Simulation summary

According to r2SCAN with spin–orbit coupling, Ba2BeZrS5 (space group Cmc21) has a valence spin splitting of 0.00 meV, a valence spin splitting coefficient α of 0.13 eV Å and a conduction spin splitting of 0.00 meV.
According to r2SCAN with spin–orbit coupling, Y(CO₃)F (space group P-62m, #189) has a valence spin splitting of 0.00 meV and a conduction spin splitting of 0.00 meV.
At the r2SCAN with spin–orbit coupling level, C₁₅H₂₀N₂O₃ (space group Cc, #9) shows a valence spin splitting of 0.00 meV and a conduction spin splitting of 0.00 meV.
According to r2SCAN with spin–orbit coupling, LiBaAlAs₂ (space group C2/m, #12) has a valence spin splitting of 0.00 meV, a valence spin splitting coefficient α of 0.00 eV Å, a conduction spin splitting of 0.00 meV and a conduction spin splitting coefficient α of 0.00 eV Å.
At the r2SCAN with spin–orbit coupling level, Cs₂PtPo₂ (space group Immm, #71) shows a valence spin splitting of 0.00 meV, a valence spin splitting coefficient α of 0.00 eV Å, a conduction spin splitting of 0.00 meV and a conduction spin splitting coefficient α of 0.00 eV Å.
According to r2SCAN with spin–orbit coupling, PbZnSn₂Cl₈ (space group P-1, #2) has a valence spin splitting of 0.00 meV, a valence spin splitting coefficient α of 0.00 eV Å, a conduction spin splitting of 0.00 meV and a conduction spin splitting coefficient α of 0.00 eV Å.
According to r2SCAN with spin–orbit coupling, Cs₃AsCl₆ (space group P2₁/c, #14) has a valence spin splitting of 0.00 meV, a valence spin splitting coefficient α of 0.00 eV Å, a conduction spin splitting of 0.00 meV and a conduction spin splitting coefficient α of 0.00 eV Å.
According to r2SCAN with spin–orbit coupling, Rb₂CdBr₄ (space group P2₁/m, #11) has a valence spin splitting of 0.00 meV, a valence spin splitting coefficient α of 0.00 eV Å, a conduction spin splitting of 0.00 meV and a conduction spin splitting coefficient α of 0.00 eV Å.
At the r2SCAN with spin–orbit coupling level, K₅OBrCl₂ (space group Immm, #71) shows a valence spin splitting of 0.00 meV, a valence spin splitting coefficient α of 0.00 eV Å, a conduction spin splitting of 0.00 meV and a conduction spin splitting coefficient α of 0.00 eV Å.
According to r2SCAN with spin–orbit coupling, C11H18Cl3N2NbO2 (space group P-1) has a valence spin splitting of 0.00 meV, a valence spin splitting coefficient α of 0.00 eV Å, a conduction spin splitting of 0.00 meV and a conduction spin splitting coefficient α of 0.00 eV Å.
At the r2SCAN with spin–orbit coupling level, C8H10Cl3PTi (space group P-1) shows a valence spin splitting of 0.00 meV, a valence spin splitting coefficient α of 0.00 eV Å, a conduction spin splitting of 0.00 meV and a conduction spin splitting coefficient α of 0.00 eV Å.
At the r2SCAN with spin–orbit coupling level, Li₂YCl₅ (space group Cmcm, #63) shows a valence spin splitting of 0.00 meV, a valence spin splitting coefficient α of 0.00 eV Å, a conduction spin splitting of 0.00 meV and a conduction spin splitting coefficient α of 0.00 eV Å.
According to r2SCAN with spin–orbit coupling, C₁₀H₂₀N₂O₃ (space group P1, #1) has a valence spin splitting of 1 meV and a conduction spin splitting of 0.00 meV.
At the r2SCAN with spin–orbit coupling level, CaPtTeO₆ (space group P312, #149) shows a valence spin splitting of 52 meV and a conduction spin splitting of 92 meV.
According to r2SCAN with spin–orbit coupling, BaSeO₃ (space group R3c, #161) has a valence spin splitting of 0.00 meV, a valence spin splitting coefficient α of 0.09 eV Å, a conduction spin splitting of 0.00 meV and a conduction spin splitting coefficient α of 0.12 eV Å.
At the r2SCAN with spin–orbit coupling level, KNaLaBiO₅ (space group P4/nmm, #129) shows a valence spin splitting of 0.00 meV, a valence spin splitting coefficient α of 0.00 eV Å, a conduction spin splitting of 0.00 meV and a conduction spin splitting coefficient α of 0.00 eV Å.
At the r2SCAN with spin–orbit coupling level, C₈H₁₀N₄O₂ (space group P-1, #2) shows a valence spin splitting of 0.00 meV, a valence spin splitting coefficient α of 0.00 eV Å, a conduction spin splitting of 0.00 meV and a conduction spin splitting coefficient α of 0.00 eV Å.
According to r2SCAN with spin–orbit coupling, ordered CsBa₀.₅Sr₀.₅Br₃ (space group P2₁/c, #14) has a valence spin splitting of 0.00 meV, a valence spin splitting coefficient α of 0.00 eV Å, a conduction spin splitting of 0.00 meV and a conduction spin splitting coefficient α of 0.00 eV Å.
According to r2SCAN with spin–orbit coupling, AgZnBr₃ (space group C2/m, #12) has a valence spin splitting of 0.00 meV, a valence spin splitting coefficient α of 0.00 eV Å, a conduction spin splitting of 0.00 meV and a conduction spin splitting coefficient α of 0.00 eV Å.
At the r2SCAN with spin–orbit coupling level, C₁₅H₁₉N (space group P-1, #2) shows a valence spin splitting of 0.00 meV, a valence spin splitting coefficient α of 0.00 eV Å, a conduction spin splitting of 0.00 meV and a conduction spin splitting coefficient α of 0.00 eV Å.
According to r2SCAN with spin–orbit coupling, CaBiO3 (space group C2/m) has a valence spin splitting of 0.00 meV, a valence spin splitting coefficient α of 0.00 eV Å, a conduction spin splitting of 0.00 meV and a conduction spin splitting coefficient α of 0.00 eV Å.
At the r2SCAN with spin–orbit coupling level, Na₃B₆O₁₀Cl (space group P2₁2₁2₁, #19) shows a valence spin splitting of 1 meV and a conduction spin splitting of 0.00 meV.
At the r2SCAN with spin–orbit coupling level, Y₂ZrSe₅ (space group Pnma, #62) shows a valence spin splitting of 0.00 meV, a valence spin splitting coefficient α of 0.00 eV Å, a conduction spin splitting of 0.00 meV and a conduction spin splitting coefficient α of 0.00 eV Å.
At the r2SCAN with spin–orbit coupling level, KB₅O₆(OH)₄·2H₂O (space group Aea2, #41) shows a valence spin splitting of 0.00 meV and a conduction spin splitting of 0.00 meV.